Calculated properties

Task: estimate the r2SCAN+U result for quadruple perovskite YCu3Fe4O12 [Im-3].
Answer: E_above_hull 24 meV per atom and calculated density 5.78 g/cm^3

Q: What does r2SCAN+rVV10 with HSE06 band edges give for O on the P site in o-SiP (site at 0 0.11 0.35, multiplicity 4, Wyckoff letter a)?
A: The (+/0) defect level above the top of the valence band is 0.71 eV, the (+/0) defect level below the bottom of the conduction band is 1.17 eV, the (0/-) defect level above the top of the valence band is 0.85 eV and the (0/-) defect level below the bottom of the conduction band is 1.02 eV.

Q: What does r2SCAN with HSE06 band edges give for Ni on the Zn site in tetragonal AgZn2GaO4 [I-42m] (remark: further charges may be stable)?
A: The emission linewidth at 300 K for hole capture by the 0 charge state is 0.32 eV.

Q: What does r2SCAN with HSE06 band edges give for Li on Cd's site in Cu4CdZnSn2S8 [P-42m]?
A: The (0/-) defect level above the top of the valence band is 0.06 eV and the (0/-) defect level below the bottom of the conduction band is 1.07 eV.

Q: What does r2SCAN meta-GGA give for tetragonal Ba3Ti2S7(101) surface [I4/mmm] (terminated by half a layer of Ba, with S beneath, from the bulk band edges)?
A: The conduction band minimum below the vacuum level is 4.21 eV.

Task: estimate the HSE06 hybrid DFT result for a pair made of Sr on the Hf site and Sr on the Hf site in monoclinic HfO2 (remark: the host may rearrange around Sr_Hf–Sr_Hf(0); the host may rearrange around Sr_Hf–Sr_Hf(-2)).
Answer: (0/2-) defect level above the top of the valence band 1.26 eV and (0/2-) defect level below the bottom of the conduction band 4.43 eV

Q: What does HSE06 hybrid DFT give for a pair made of Si on the Zr site and Ca on the Zr site in baddeleyite (ZrO2) (remark: some electrons of Ca_Zr–Si_Zr(-3) may be the host's own)?
A: The (2-/3-) defect level above the top of the valence band is 5.14 eV and the (2-/3-) defect level below the bottom of the conduction band is 0.07 eV.

Q: What does r2SCAN meta-GGA give for tetragonal FeGe2(101) surface [I4/mcm] (Ge-terminated, with Fe beneath)?
A: The work function Φ is 4.53 eV.

Q: What does HSE06 hybrid DFT give for S migration by the interstitial mechanism in HfZrO4 [Pc] (ordered ferroelectric, charge +2)?
A: The migration barrier along [1 0 0] is 1.37 eV.

Task: estimate the r2SCAN meta-GGA result for hexagonal TaV2B6(10-10) surface [P6/mmm] (VB2-terminated, with TaB2 beneath).
Answer: work function Φ 5.31 eV

Q: What does r2SCAN with HSE06 band edges give for Mn on the vanadium site in monoclinic V2O5 [Cc] (site at 0 0.13 0, multiplicity 4, Wyckoff letter a)?
A: The unpaired-spin count for q = +2 is 0.00, the unpaired-spin count for q = +1 is 1, the unpaired-spin count for q = 0 is 2, the unpaired-spin count for q = -1 is 3 and the unpaired-spin count for q = -2 is 4.

Task: estimate the r2SCAN meta-GGA result for Cr4AlB6 MAB phase(001) surface (terminated by 4 Cr, with AlB6 beneath).
Answer: work function Φ 4.42 eV

Task: estimate the r2SCAN with HSE06 band edges result for N on the Se site in monoclinic ordered Sc2Se0.5S2.5 [C2/m] (remark: further charges may be stable).
Answer: (0/-) defect level above the top of the valence band 0.11 eV and (0/-) defect level below the bottom of the conduction band 0.88 eV

Task: estimate the r2SCAN meta-GGA result for B on the Si site in zircon-type HfSiO4.
Answer: (+/0) defect level above the top of the valence band -0.08 eV and (0/-) defect level above the top of the valence band 0.52 eV

Q: What does r2SCAN meta-GGA give for cubic Rb2B12H12(111) surface [Fm-3] (terminated by 3 H, with Rb beneath)?
A: The directionally averaged tensile surface stress is 0.1 N/m.

Task: estimate the r2SCAN+U result for monoclinic MnF3(11-1) surface [C2/c] (F-terminated, with 2 F beneath, from the bulk band edges).
Answer: conduction band minimum below the vacuum level 7.61 eV